* Ba4IrO6 in R-3c, In substituting for Ir, 1 in 4: GGA-PBEsol net spin moment of the cell 4 μB, largest spin moment on one atom 0.631 μB
* NiRhF6 in P312, (11-20) surface, 9.5 Å film: r²SCAN work function 8.3 eV
* Ba₂Pt₂Al₃ in C2/m: r²SCAN elastic Debye temperature 237.4 K
* Ca₂Pt₇CuP₃ in I4̄m2, neutral phosphorus monovacancy (5-fold site), 26 atoms per supercell, pure elements as reference: HSE (remark: doubtful: it includes the strain energy of another functional's geometry) formation energy 3.6 eV
* SrLaCuTe₃(010) surface in P2₁/m, 6.6 Å slab: HSE calculated band gap 1.5 eV
* AsSb2P3 in Cm: rev-vdW-DF2 energy of mixing from AsP5 and AsSb5 in the Cm structure 53.27 meV/atom
* RbLiBr2 in Immm, (100) surface, 10.7 Å film: optB88-vdW (remark: doubtful: it includes the strain energy of another functional's geometry) surface energy 0.4 J/m2
* Cs3MnO3 in P1: r²SCAN largest spin moment on one atom 3.170 μB
* UO₂F₂ (uranyl fluoride), substitutional selenium impurity at the fluorine site in a sheet, on 1 of 14 sublattice sites: GGA-PBEsol (remark: doubtful: the result may have an error that comes from the set-up or the analysis) ionization potential 7.9 eV
* LiSn₇Se₈ in Fmmm, closely spaced dopants: GGA-PBEsol (remark: doubtful: the k-mesh, or the interpolation on it, may be too coarse) interaction energy of the pair (negative for attraction) 0.206 eV
* Mg₆RhBi₂(101̄0) surface in P6̄2m, 21.1 Å slab: HSE03 calculated band gap 0.0 eV
* LaNiCu2 in P-1: GAM (remark: doubtful: it includes the strain energy of another functional's geometry) formation energy 0.0 eV/atom
* Zn₂GeSiAs₄ in I4̄2m, substitutional aluminum impurity at the silicon site, on 1 of 4 sublattice sites: HSE (remark: doubtful: it includes the strain energy of another functional's geometry) substitution energy -0.3 eV
* La₃ScNi₈ in Cm: GGA-PBEsol density of states within about 0.4 eV of the Fermi level 0.659 states/eV per atom
* CuBO₂ in I4̄2d, substitutional indium impurity at the boron site, on 1 of 10 sublattice sites: evGW@r2SCAN calculated widest gap near the Fermi level 2.386 eV, calculated gap between filled and empty levels 2.386 eV
* BaCaCdAs2 in Cmc21, (100) surface, 4.4 Å film: HSE electron affinity 1.7 eV